formula & space group & theory & atomic volume [Å3/atom] \\
\hline
Cl6 Cs1 Na1 Se1 & P312 & r2SCAN+rVV10 & 33 \\